Computed values

Formula & Theory & Remark & Result \\
\hline
single Rh adatom at an Ge-substituted B-type step of Rh(111), with every second edge atom replaced by Ge & transition-state theory on RPBE with PBEsol's prefactor & the same calculation in r2SCAN+rVV10 missed its lab check on barriers; the adatom is metastable, as it's lower once it enters or rearranges the surface; the added element's arrangement is assumed; only a scale, as the barrier is under 3 kT & hop frequency per pathway on the terrace at 400 °C 1.1e+11 s⁻¹ \\
Cu/Cu(111), single adatom at an A-type step with alternating Cu and Ru edge atoms & transition-state theory on PBEsol & the same calculation in r2SCAN+rVV10 missed its lab check on barriers; the added element's arrangement is assumed & hop frequency per pathway on the terrace at 25 °C 5e+10 s⁻¹ \\